Calculated properties

When the neutral B vacancy in a sheet of boron antimonide (BSb) (32-atom simulation cell) is calculated with DFT-PBEsol, the thickness excluding van der Waals radii is 0.000 Å, the mean radial displacement of the defect's first coordination shell (positive outward) is -0.154 Å and the maximum host-atom displacement is 0.154 Å.

We ran rev-vdW-DF2 on a 2D sheet of graphite (carbon) [P6<sub>3</sub>/mmc] (N = 4 layers) and found that its lowest zone-centre optic mode frequency (negative when imaginary) is 19.90 cm^-1.

We ran DFT-r2SCAN on a (11-20)-oriented surface of A7 antimony (d<sub>slab</sub> = 4.4 Å) and found that its surface energy σ is 0.28 J m⁻².

When a (110)-oriented surface of aluminum (Al) (d<sub>slab</sub> = 8.5 Å) is calculated with DFT-PBEsol (remark: doubtful), the density of states within about 0.2 eV of the Fermi energy is 0.538 states/eV per atom.

We ran DFT-HSE06 on brookite TiO2 [Pbca] and found that its calculated min. direct gap is 3.858 eV. Experiment gives TiO2 (Pbca) a band gap of 3.23 eV (brookite).

We ran DFT-PBE on hexagonal AlPdY [P-62m] and found that its ΔH<sub>f</sub> is -0.87 eV per atom.

When a 2D sheet of nickel titanium chloride (NiTiCl<sub>6</sub>) [R3] (1-layer-thick film) is calculated with DFT-PBEsol, the electron affinity (EA) is 5.62 eV.

When a (11-20)-oriented surface of ZrSiC<sub>2</sub> [R3m] (d<sub>slab</sub> = 6.6 Å) is calculated with DFT-PBE, the IP is 3.58 eV.

We ran DFT-PBEsol on intermetallic Fe<sub>3</sub>Sn [Fm-3m] and found that its a-axis lattice constant is 5.914 Å, its ρ is 9.193 g/cm^3, its mean nearest-neighbour (NN) spacing is 2.561 Å and its minimum distance between any two atoms is 2.561 Å.

When ZnPbSSe [P3m1] is calculated with PBEsol+D3(BJ), the calculated maximum bandgap in the neighbourhood of the Fermi energy is 0.216 eV and the calculated ε(lowest unoccupied) − ε(highest occupied) is 0.216 eV.

When a (010)-oriented surface of ordered Hf<sub>0.8</sub>Zr<sub>0.2</sub>N [Immm] (d<sub>slab</sub> = 4.5 Å) is calculated with DFT-PBEsol (remark: doubtful: it includes the strain energy of another functional's geometry), the surface energy σ is 1.85 J m⁻².

When a Co-for-Ni substitution in Ni<sub>2</sub>ThB<sub>2</sub>C [I4/mmm] (1-in-10 replacement) is calculated with DFT-r2SCAN, the density of states within about 0.4 eV of the Fermi energy is 0.495 states/eV per atom.